Computed values

When [Ga(H2PO4)3(H2O)3] in water (octahedral, singlet, ligand bound by 3 phosphoryl O, protonated at phosphoryl O ×6; ligand, in any protonation state: phosphate) is calculated with B3LYP-D4/C-PCM with no outer waters (remark: a structure keeps a stray imaginary mode), the maximum harmonic vibrational wavenumber is 3803 cm-1.

We ran B3LYP-D4/C-PCM with no outer waters on aqueous [Bi(C4H5O6)(H2O)7]²⁺ (square antiprismatic, singlet, ligand bound by 1 carboxyl O, protonated at alcohol O ×2 and carboxyl O; ligand, in any protonation state: L-tartrate) and found that its maximum harmonic vibrational wavenumber is 3827 cm-1.